Formula  Symmetry  System  Method  Remark  Result
amorphous InGaZnO_x (In/Ga/Zn molar ratio 2/1/2)  -  O atom (of a hydroxyl; neighbours Ga at 1.91 Å (which has 4 O), Zn at 2.08 Å (5 O), In at 2.57 Å (6 O); H at 0.997 Å; 1.0 Å from the defect) at interstitial H (charge +1; as a hydroxyl; nearest metals Ga at 2.3 Å, Ga at 2.5 Å, Zn at 2.7 Å, Ga at 3.3 Å and In at 3.3 Å), smeared by 1 eV, energy axis anchored to the peak position measured for ZnO  r2SCAN with half a core hole  not checked against measurements; a learned potential made the glass; includes a lasting rearrangement of the glass  cross section at the 1st of 3 maxima in the O K-edge NEXAFS spectrum 1.10 Mb; σ_peak (O K-edge, 2nd of 3 peaks) 1.41 Mb; maximum cross-section of the 3rd of 3 peaks in the O K-edge absorption spectrum 0.67 Mb
θ-TaN  No. 187  tantalum-site lithium (Li_Ta)  PBEsol  not checked against measurements  lowest principal value of the force dipole tensor (positive when it dilates the crystal) -15.4 eV; middle principal value of the elastic dipole tensor Pij (positive = expands the crystal) -1.4 eV; elastic dipole tensor, max. principal value (> 0 for expansion) -1.4 eV
lutetium nickel phosphide LuNi4P2  No. 136  r2SCAN-relaxed structure  r2SCAN with spin–orbit coupling + Boltzmann transport with a constant mean free path  not checked against measurements  transverse Lorentz-force magnetoresistance Δρ/ρ (mean over three axes, B × MFP = 100 T nm) 3.8 %; transverse Lorentz-force magnetoresistance Δρ/ρ (mean over three axes, B × MFP = 1000 T nm) 80 %; relative resistivity change from orbital motion in a longitudinal magnetic field, averaged over three axes at Bℓ = 100 T nm 1.3 %; relative resistivity change from orbital motion in a longitudinal magnetic field, averaged over three axes at Bℓ = 1000 T nm 18 %
a 3-atom Au cluster on Si(111), with one CH3 on each top Si atom  -  lowest form found, unreacted with the surface  r2SCAN+rVV10  this method missed its lab check; may include a change of the surface itself  energy gain per atom on clustering of isolated adatoms (positive if clustering is favourable) 1.24 eV; single-atom removal energy, referenced to an isolated adatom on the surface 1.26 eV
methylated amorphous SiO2 with 2.8 Si-CH3/nm² and 1.4 OH/nm² (model of SiOCH)  -  reaction O-H* + HfCpCl3 → O-HfCl3* + CpH (HfCpCl3 = trichloro(cyclopentadienyl)hafnium), 1.45 nm² slab cell, gas phase at 10 Pa  transition-state theory on r2SCAN+rVV10  this method missed its lab check on sticking probabilities; one patch of a glass that a learned potential made; the slab may have a lower form; with estimated vibrations  log10 of the net rate per site in s⁻¹ at 150 °C, ignoring competing reactions -6.3; log10 of the net rate per site in s⁻¹ at 250 °C, ignoring competing reactions -5.5; log10 of the net rate per site in s⁻¹ at 350 °C, ignoring competing reactions -4.9; log10 of the net rate per site in s⁻¹ at 450 °C, ignoring competing reactions -4.5
initially unpassivated aluminum (100) surface with oxygen adsorbed to an areal density of 12.6 atoms/nm²  -  reaction O(g) → O(surface), 1.27 nm² supercell  r2SCAN+rVV10  this method missed its lab check; a rebuilt layer, which a real surface needn't reach  mean ΔE_rxn from zero up to this coverage -7.91 eV
a free-standing (112) film of 8 cation layers cut from tetragonal (P42/nmc) ZrO2  -  indexed on a 3.6 × 3.6 × 5.2 Å cell, with 1 × (O replaced by NH) on each face per 37 Å² cell  one-shot HSE06 on r2SCAN+rVV10 orbitals and geometries  not checked against measurements; it may have no barrier to the lower form; sensitive to the arrangement of H; only metastable  shift in bulk-based ionization potential from the bare-slab value (averaged over both surfaces) 0.88 eV
adsorbed CHNC(CH3)NC on Ir(111)  -  -  rev-vdW-DF2  this method missed its lab check  E_form (ref. CH4(g), NH3(g), H2(g)) 4.29 eV
gas-phase ion-pair formation e⁻ + GaMe(OtBu) → GaMe⁺ + OtBu⁻ + e⁻  -  -  ωB97M-V//ωB97X-D3(BJ)  not checked against measurements  thermochemical threshold at 0 K 8.35 eV
thermal ALD of Mo on Mo(110) from Mo(PhEt)2, then O2, then H2  -  doses: 10 Pa for 2 s then 100 Pa for 10 s then 100 Pa for 10 s, with 5 s purges, PhEt: ethylbenzene  a mean-field microkinetic model on RPBE//rev-vdW-DF2 (worse than guessing on published processes)  this model missed its lab check; the model has no sink for the precursor's carbon, so any that stays limits growth; saturation is unsure, as dense layers rebuild the surface; no growth of Mo; that may be false, as this functional puts deposition too far uphill  net GPC (Mo, 400 °C) 0.00 atoms/nm²
interstitial O in amorphous Ga-Zn oxide (Ga:Zn = 5:1)  -  at a site where it rests at charge 0 as a peroxide ion, with O bonded to Ga at 1.94 Å, Ga at 2.03 Å, and O bonded to Ga at 1.91 Å, Ga at 2.08 Å, Fermi level at the conduction band minimum, against ½O2  HISS  a learned potential made the glass; not checked against measurements, and a related check on crystals missed; a single hole may be bound too weakly; one site in one model; a lower form of another sort isn't counted  formation energy in charge state -1 -0.51 eV
single O atom inserted into amorphous WSi2  -  in one cell, at the most stable site, with nearby atoms Si 1.68, Si 1.71, W 2.28 Å away, without zero-point energy  PBEsol on rescaled r2SCAN geometries  not checked against measurements; the glass itself settled at a site, which makes this unsure; a learned potential made the glass  E_sol (most stable site, per atom, vs. triplet O2 gas) -2.41 eV
reaction cyclo[C(CH2CH3)(SiCl3)CHCHCHCH]* → (EtCp)* + SiCl3* on Ni/Si-terminated NiSi(010) (axes b < a < c)  -  -  harmonic transition-state theory on RPBE//rev-vdW-DF2  the barrier may be too low, as DFT didn't follow the whole path  log10 of the forward rate constant in s⁻¹ at 200 °C -5.6; log10 of the forward rate constant in s⁻¹ at 300 °C -2.0; log10 of the forward rate constant in s⁻¹ at 400 °C 0.5; log10 of the backward rate constant in site⁻¹ s⁻¹ at 300 °C and unit coverages -7.8; log10 of the reaction probability per gas-surface collision at 300 °C -18.6
gaseous ZrCl3(NMe2)  -  name: trichloro(dimethylamido)zirconium  r2SCAN-D4//ωB97X-D3(BJ)  not checked against measurements  vertical ionisation energy (VIE) 8.91 eV; VEA 0.38 eV; adiabatic electron affinity (AEA) 0.99 eV; anion VDE 1.54 eV
pristine W(100)  -  one impact of a neutral 15 eV He atom, incident along the normal, on a line that passes 1.16 Å from W at the top and 1.63 Å from W at the top, slab at 0 K  r2SCAN molecular dynamics  not checked against measurements; one trajectory, not a mean  KE of reflected He 9.58 eV; E_f/Ei of the scattered He 63.9 %; outgoing angle of the reflected helium atom with respect to the surface normal 26 °; deflection angle of the reflected He from its incoming direction 154 °
reactant complex of the gas-phase reaction MoO2Br2 + Si(OH)(CH3)(OSiH3)2 → MoO2(OSi(CH3)(OSiH3)2)Br + HBr  -  singlet; second reactant: a molecular model of a silanol beside a methyl; surface modeled: a low-k organosilicate  ωB97X-D3(BJ)  -  distance between the H and Br atoms that become bonded in the reaction 2.64 Å; Mayer bond order (MBO) of the H–Br bond created during the reaction 0.02
aqueous half-reaction [CeF2(H2O)6]²⁺ + e⁻ ⇌ [CeF2(H2O)6]⁺  -  -  PBE0-D3(BJ)/SMD//B3LYP-D4 with 12 explicit outer waters  the method's mean absolute error on like measurements is 0.19 V  standard redox potential (vs. SHE) 1.82 V
t-Hf0.5Zr0.5O2 (112) slab in vacuum (P42/nmc, 8 cation layers)  -  indexed on a 3.6 × 3.6 × 5.2 Å cell, Hf and Zr in alternate planes, with 1 × (3 O replaced by 2 N) on each face per 37 Å² cell  one-shot HSE06 on r2SCAN+rVV10 orbitals and geometries  not checked against measurements; it may have no barrier to the lower form; only metastable; the k-mesh can miss a band edge  bulk-based electron affinity of the surface with the higher vacuum level 0.97 eV; EA (bulk band edge, lower-vacuum-level surface) 0.89 eV
GaAl7N8  Cm  interstitial Fe, an ordered alloy  r2SCAN with HSE06 band edges  a lower state may be missing; such peaks were too low in GaN  PL peak position for radiative hole capture by the 0 charge state 2.46 eV
zinc indium gallium oxide ZnInGaO4  No. 160  zinc-site beryllium (Be_Zn), ordered supercell, charge state 0, 1E+20 defects/cc, isotropic average  r2SCAN + T-matrix and Boltzmann transport  this method missed its lab check; the real, disordered material conducts heat much less well  κL at 200 K 37.2 W/m-K; κL at 400 K 15.9 W/m-K; κL at 600 K 10.3 W/m-K
Zr-substituted perovskite BaTiO3 (6 Zr on Ti sites per 8 formula units)  -  one quasi-random supercell, stress: none, space group: P4mm, pseudocubic axes: a ≤ b ≤ c  r2SCAN+rVV10  this method missed its lab check; the cell is polar, so this may be a frozen ferroelectric's response; its symmetry isn't settled  frequency of the a-polarised soft phonon 86 cm-1; b-axis soft-mode frequency 86 cm-1; soft-mode wavenumber along c 118 cm-1; soft-mode dielectric strength normalised to the sum over all polar phonons (E ∥ a) 0.29; b-axis soft-mode contribution normalized to the b-axis ionic dielectric constant 0.29; proportion of the ionic dielectric response along c arising from the soft phonon 0.36
lanthanum iodide LaI2  No. 139  r2SCAN-relaxed structure  r2SCAN with spin–orbit coupling  without dispersion, so weakly bound layers or chains may lie too far apart  ρ₀λ product along a (constant mean free path approximation) 28.1 ×10⁻¹⁶ Ω m²; product of bulk resistivity and electron mean free path for current along c, with constant mean free path 987 ×10⁻¹⁶ Ω m²; constant-mean-free-path ρλ (harmonic mean over the three principal axes) 41.6 ×10⁻¹⁶ Ω m²
first intermediate in the aqueous cleavage of the Si-Si bond of SiH(GeH3)(SiH3)-SiH3 (a cluster model of SiGe) by OH⁻  -  3 further explicit waters, etchant at 1 mol/L, associative path; at this point: adduct  ωB97M-V/SMD//B3LYP-D4  -  Wiberg bond index of the Si–Si bond to the leaving group 0.98; q_IAO(central Si) 0.51 e; intrinsic atomic orbital (IAO) charge of the departing silicon 0.35 e; Wiberg bond index of the newly formed Si–O bond 0.51
gaseous BBr3  -  name: boron tribromide  r2SCAN-D4//ωB97X-D3(BJ)  not checked against measurements  VEA 0.43 eV; adiabatic electron affinity (AEA) 1.04 eV; anion VDE 2.04 eV
the aqueous half-reaction [Au(OH)4]⁻ + 2 H⁺ + 2 e⁻ ⇌ [Au(OH)2]⁻ + 2 H2O  -  -  ωB97M-V/SMD//B3LYP-D4 with no outer waters  this method missed its lab check; the method's mean absolute error on like measurements is 0.49 V  standard redox potential (vs. SHE) 1.21 V
16-formula-unit anatase TiO2 supercell with 1 Si substituted for Ti  -  fully relaxed, space group P-4m2  DD-PBE0 on r2SCAN+rVV10 geometries  not checked against measurements  theoretical bandgap energy 3.35 eV
Ir(C2H4)Cp adsorbed on Si-terminated IrSi(011) (axes b < a < c)  -  -  r2SCAN+rVV10//rev-vdW-DF2  the same calculation in rev-vdW-DF2 missed its lab check  formation energy w.r.t. Ir(s) + CH4(g) + H2(g) 7.41 eV
amorphous InGaZnO_x (In/Ga/Zn molar ratio 5/1/6)  -  O atom (bonded to 4 In at 2.13 to 2.55 Å), no defects, quench #3  HSE06 on r2SCAN geometries  such values missed their lab check; a learned potential made the glass  ¹⁷O quadrupole coupling C_Q (eQV_zz/h) 2.92 MHz
phosphosilicate glass with one P to eight Si (modelled as Si32P4O74)  -  reaction Si-O + NH3 → Si-NH2 + H-O of one molecule with one Si-O bond, at one 1.62 Å bond picked as typical, with the attacked Si bonded to 4 O, and the leaving O to 2 Si at an angle of 131° to the bond, in the product  r2SCAN+rVV10  the glass is a bond-switching model  atoms-in-molecules (AIM) charge on the Si undergoing attack 3.22 e; QTAIM charge of the leaving O atom -1.49 e; q_Bader(N of the molecule) -1.67 e; q_Bader(transferred H) 0.66 e
amorphous In-Ga-Zn oxide (In:Ga:Zn = 1:3:2)  -  O atom (of a hydroxyl; neighbours Zn at 2.13 Å (which has 4 O), In at 2.24 Å (5 O), In at 2.31 Å (5 O); H at 0.974 Å; 0.97 Å from the defect) at interstitial H (charge -1; as a hydroxyl; nearest metals Zn at 2.6 Å, In at 2.6 Å, In at 2.7 Å, Ga at 3.0 Å and Ga at 3.1 Å)  LAK ΔSCF on r2SCAN geometries  a learned potential made the glass; metals trap two of the electrons, and in HSE06 such forms are almost never as stable as charge +1; without the cell's charged background, about 0.2 eV higher per unit of positive charge  O 1s binding energy relative to the average for oxygen in the defect-free film 1.37 eV
La dopant on the Zn sublattice at the (21-30)-plane 180° domain wall in wurtzite ZnO  -  an IDB* broken by a kink at every 2.5 cells, which steps forward by shifting these kinks along, carrying one defect of charge +1 on every 89 Å² of wall  r2SCAN+rVV10  -  min. La bond length (most stable DW site) 2.24 Å; Bader charge on La at the lowest-energy domain-wall site 2.07 e; distance from La to its nearest bonded neighbor in the preferred domain 2.25 Å; Bader charge on La in the energetically favoured domain 2.06 e
(111) surface of rhodium carrying 6.0 Cl per nm² on the terrace  -  etch step *RhCl2 + *Cl → RhCl3(g) (the Rh is an adatom, and takes Cl from the terrace), 0.99 nm² supercell  transition-state theory on rev-vdW-DF2//r2SCAN+rVV10  not checked against measurements; another form of the site takes a further ligand with no barrier; its electronic state is in doubt; r2SCAN+rVV10's magnetism here may be an artefact; the products lie above the transition state  log10 of the first-order rate constant k (s⁻¹) for crossing the barrier at 25 °C 9.0; log10 of the first-order rate constant k (s⁻¹) for crossing the barrier at 250 °C 10.4; log10 of the first-order rate constant k (s⁻¹) for crossing the barrier at 600 °C 11.2